Compound  Symmetry  Case  Functional  Remark  Result  lab value
1T-PtS2  P-3m1  Te substituting for S, 1 in 18  optB88-vdW  -  computed E_LUMO − E_HOMO 0.155 eV  -
MoTe4Br  P-1  sheet, 2 layers  rVV10  -  ionization potential 5.1 eV  -
SnC2Si9  Cm  -  DFT (PBE)  doubtful: it includes the strain energy of another functional's geometry  formation energy per atom 0.4 eV per atom  -
wurtzite GaSb  P63mc  (10-10) surface, 14.9 Å film  DFT (PBEsol)  -  electron affinity (EA) 4.1 eV  GaSb (F-43m): electron affinity = 4.03 eV
GeSe2  -  Bi atom occupying a Ge lattice site in a sheet, substitution level 1/12  DFT (PBE)  -  unit-cell edge length a 3.661 Å; vertical distance between the top and bottom atoms 3.175 Å; ⟨d⟩ from the doped site to its 6 NNs 2.876 Å; relative change in area per atom 1.872 %  -
Mg3Zn3S5Se  P3m1  Li atom occupying a Zn lattice site (site 3 of 3), substitution level 1/9  DFT (PBE)  -  computed widest band gap in the vicinity of the Fermi level 2.038 eV; computed E_LUMO − E_HOMO 0.000 eV  -
Ag3Cd  P6_3/mmc  (0001)-oriented surface, film 9.6 angstroms in thickness  RPBE  doubtful  N(E) within ~0.2 eV of E_F 0.311 states/eV per atom  -
Mg3ZnO4  C2/m  (010)-oriented surface, film 6.0 angstroms in thickness  hybrid DFT (HSE06)  -  computed minimum direct band gap 3.000 eV  -